formula; symmetry; functional; remark; result
ScHfSn4; Amm2; r2SCAN; -; atomic volume 23.1 A^3/atom
tetragonal Cu15Ga4Si; P4/mmm; r2SCAN; -; "real permittivity ε′ at 633 nm -12; dielectric loss factor ε″ at 633 nm wavelength 12"
monoclinic Cr3Al8; C2/m; r2SCAN; -; computed Eg 0.00 eV
tetragonal BaSr2CaCu; P4/mmm; r2SCAN; -; "main component Vzz of the EFG tensor at Ba -0.03 ×10²¹ V/m²; main component Vzz of the EFG tensor at Sr -6.26 ×10²¹ V/m²; EFG asymmetry (Sr) 0.05; absolute value of eQV_zz/h at the strontium nucleus 46.1 MHz; Sr NQR frequency ν_NQR (highest line) 7.69 MHz; main component Vzz of the EFG tensor at Ca -2.81 ×10²¹ V/m²"
monoclinic NaSc(HPO4)2; Cc; r2SCAN; -; bandgap (r2SCAN, SOC not included) 5.59 eV
monoclinic Na5GaGe2; P2_1/m; r2SCAN shifted to the HSE06 gap; -; "589 nm refractive index for polarization 46° off the c-axis 3.93; refractive index at 589 nm in a direction 38° from the a axis 2.91; RI at 589 nm (along b) 3.05"
tetragonal Ni9In2Ga; P4/mmm; r2SCAN; -; "minimum Ni–Ga interatomic distance 2.48 Å; first-neighbor distance r(Ni–Ni) 2.48 Å; minimum Ni–In interatomic distance 2.59 Å"
rhombohedral TlHoS2; R-3m; r2SCAN+rVV10; -; "average Bader charge of Tl 0.62 e; average Bader charge of Ho 1.95 e; average Bader charge of S -1.28 e"
MnZr4(PO4)6; R-3; HSE06; -; largest unsigned sphere-projected magnetic moment among manganese sites 4.42 μ_B
Zr6BBi2; P-62m; r2SCAN; -; N(EF) including spin-orbit coupling 0.32 per eV per atom
tetragonal K2MgSnPo4; I-42m; HSE06; -; computed Eg 1.08 eV
orthorhombic TaVRh; Amm2; r2SCAN; -; atomic volume 15.1 A^3/atom
orthorhombic YRuCu; Cmcm; r2SCAN; -; "main component Vzz of the EFG tensor at Cu -5.80 ×10²¹ V/m²; EFG asymmetry (Cu) 0.88; absolute value of eQV_zz/h at the copper nucleus 30.9 MHz; Cu NQR frequency ν_NQR (highest line) 17.3 MHz"
tetragonal MnAlO4; I4_1md; r2SCAN+U; -; DOS at EF 0.32 per eV per atom
orthorhombic BaF3; Pmmn; r2SCAN; -; maximum integrated spin magnetization within an atomic sphere 0.46 μ_B
orthorhombic Ni5PdAl6; Cmmm; r2SCAN; -; bulk modulus 175 GPa
Cs2ThI4Br2; C2/m; r2SCAN+rVV10; -; "hole mass along the b-axis 0.92 m₀; mh* (27° from c) 6.8 m₀; hole effective mass along a direction 5° from [101] 26 m₀"
triclinic Pb4La2O7; P-1; r2SCAN + SOC; -; "valence-band spin splitting Δv 0.00 meV; k-linear spin-splitting coefficient of the valence band 0.00 eV Å; SOC-induced conduction-band spin splitting 0.00 meV; spin-splitting coefficient αCB 0.00 eV Å"
rhombohedral Ba2Pd7; R-3m; r2SCAN; -; "G-modulus 33.7 GPa; modulus of elasticity 90.7 GPa; Poisson coefficient 0.35; crystallographic density Dx 9.38 g/cm3; hydrostatic bulk modulus 97.9 GPa; Ranganathan–Ostoja-Starzewski anisotropy index 0.21"
orthorhombic La2Mg4PdAg; Amm2; r2SCAN; -; formation energy from the elements -0.39 eV per atom
trigonal Ba3Y2UO9; P-3m1; r2SCAN shifted to the HSE06 gap; -; "n(0) 1.96; optical dielectric constant 3.84; 589 nm refractive index 2.00; long-wavelength birefringence 0.011; birefringence Δn at 589 nm 0.013; reciprocal dispersive power 35"
orthorhombic Cs2KPuO5; Immm; r2SCAN shifted to the HSE06 gap; -; "photon energy at which the direct absorption coefficient reaches 1 μm⁻¹ 3.35 eV; computed blueshift of the absorption onset from the bandgap 0.22 eV; photon energy at which the direct absorption coefficient reaches 10 μm⁻¹ 3.47 eV; α at 589 nm (direct transitions only) 0.00 per μm; theoretical maximum power conversion efficiency of a 0.5 μm thick solar cell from direct absorption 2.0 %"
NdCuSb2; P4/nmm; r2SCAN; metallic, and in good metals electrons carry most of the heat; "electronic heat conductivity λe at 300 K by the Wiedemann–Franz–Lorenz law 32 W m⁻¹ K⁻¹; Pugh's ductility index (B/G) 2.31; longitudinal sound velocity 3.87 km/s; shear-wave speed cs 2.03 km/s; average elastic wave velocity vm 2.27 km/s; θ_Debye 234 K; amorphous limit of the lattice thermal conductivity 0.53 W m⁻¹ K⁻¹"
triclinic C18H17N3O2; P-1; r2SCAN+rVV10; -; formation energy from the elements -0.02 eV per atom